{"compound": "4H-CSi", "space_group": "P6_3mc", "system": "O-N pair (O_C–N_C)", "method": "HSE06", "binding energy (positive if they attract) (N_C(+1) + O_C(+2) → N_C–O_C(+3)) [eV]": -0.87, "binding energy (positive if they attract) (N_C(+1) + O_C(+1) → N_C–O_C(+2)) [eV]": -0.40, "binding energy (positive if they attract) (N_C(+1) + O_C(0) → N_C–O_C(+1)) [eV]": 0.21, "binding energy (positive if they attract) (N_C(+1) + O_C(0) + 2 e⁻ → N_C–O_C(-1)) [eV]": 0.74}
{"compound": "Cu2HgSnSe3S", "space_group": "Cm", "system": "Cu vacancy", "method": "r²SCAN with HSE06 band edges", "transition level above valence band (0/-1) [eV]": 0.07, "transition level below conduction band (0/-1) [eV]": 0.34}
{"compound": "Mn6N", "space_group": "C2/m", "system": "(001) surface, ending in half a plane of N over 3 Mn", "method": "r2SCAN", "outer atoms move out from slab middle (N) [Å]": -0.25}
{"compound": "beta-HfMo2O8", "system": "Mo interstitial, under the most favorable growth conditions for the defect", "method": "r²SCAN with HSE06 band edges", "formation energy with Fermi level at valence band top (charge +6) [eV]": -11.80}
{"compound": "zinc-blende AlAs", "space_group": "F-43m", "system": "O on As's site", "method": "r²SCAN with HSE06 band edges", "transition level above valence band (0/-1) [eV]": 1.51, "transition level below conduction band (0/-1) [eV]": 0.58}
{"compound": "orthorhombic F3K2O2V", "space_group": "Pnma", "method": "r2SCAN", "formation energy [eV/atom]": -2.92}
{"compound": "tetragonal AgCd2GaS4", "space_group": "I-42m", "system": "Ag-site Sr, under the most favorable growth conditions for the defect", "method": "r²SCAN with HSE06 band edges", "formation energy with Fermi level in mid gap [eV]": 1.06}
{"compound": "monoclinic CuGaSe3Zn", "space_group": "Cm", "system": "Cu-on-Zn antisite, under the most favorable growth conditions for the defect", "method": "r²SCAN with HSE06 band edges", "formation energy with Fermi level in mid gap [eV]": -0.14}
{"compound": "zinc blende InP", "system": "B diffusing interstitially, +3 charge state", "method": "RPA+ on HSE06's orbitals", "remark": "The lowest form's or the saddle's largest moves, in the smaller cell and then in HSE06, add up to over 0.8 Å, so HSE06's value is less sure", "migration barrier (in all three dimensions) [eV]": 1.17}
{"compound": "GaAl2Sb3", "space_group": "Cc", "system": "C on Sb's site, site 4a at 0.12 0.25 0.88", "method": "HSE06", "transition level above valence band (0/-1) [eV]": 0.03, "transition level below conduction band (0/-1) [eV]": 1.56}
{"compound": "orthorhombic Al5AuBaPt", "space_group": "Imm2", "system": "(011) face, Ba-terminated, with Al beneath", "method": "r2SCAN", "work function [eV]": 1.86}
{"compound": "monoclinic Mg6SSe5", "space_group": "C2/m", "system": "Mg-site Al, Wyckoff 4i, x = 0.26, y = 0, z = 0.75, growth conditions giving the defect its lowest formation energy", "method": "r²SCAN with HSE06 band edges", "formation energy with Fermi level at valence band top (charge +1) [eV]": -1.32, "formation energy with Fermi level at valence band top (charge 0) [eV]": 1.31, "formation energy with Fermi level at valence band top (charge -1) [eV]": 4.04}
{"compound": "orthorhombic Br4Gd3NpO4", "space_group": "Amm2", "method": "r²SCAN+rVV10", "layer spacing in the crystal [Å]": 7.94, "shortest contact between layers [Å]": 3.68}
{"compound": "CdSi0.375Ge0.625As2", "space_group": "I-42d", "system": "randomly substituted solid solution", "method": "HSE06", "calculated band gap [eV]": 0.86}
{"compound": "monoclinic As2BaO8Sn", "space_group": "C2/m", "system": "(100) face, O-terminated, with O beneath, from the bulk band edges", "method": "r2SCAN", "electron affinity [eV]": 5.37}
{"compound": "tetragonal BiGa2S4", "space_group": "P4/nnc", "system": "(110) face, terminated by half a layer of Bi, with S beneath", "method": "r2SCAN", "surface energy [J/m2]": 0.35}